Computed values

Calculations on the reaction RuO3* → RuO2* + O* on Ru(0001) precovered with 5.9 I per nm² (1.02 nm² cell) with r2SCAN+rVV10//rev-vdW-DF2 (remark: the same calculation in rev-vdW-DF2 missed its lab check on clean surfaces' barriers; the saddle has no imaginary mode on a rigid slab; any barrier to entering the layer is left out) yield a transition-state level on the energy profile, with the gas-phase reactant as zero of -3.23 eV.

Calculations on the Se–Pd pair (neutral atoms, isolated) (lowest electronic state found) with scalar-relativistic r2SCAN yield an energy spacing of the two most stable electronic configurations identified at an interatomic distance of 0.3 Å of 0.93 eV, an energy spacing of the two most stable electronic configurations identified at an interatomic distance of 0.4 Å of 0.04 eV, an energy spacing of the two most stable electronic configurations identified at an interatomic distance of 1 Å of 0.09 eV, an energy spacing of the two most stable electronic configurations identified at an interatomic distance of 1.1 Å of 0.27 eV, an energy spacing of the two most stable electronic configurations identified at an interatomic distance of 1.2 Å of 0.29 eV and an energy spacing of the two most stable electronic configurations identified at an interatomic distance of 1.3 Å of 0.66 eV.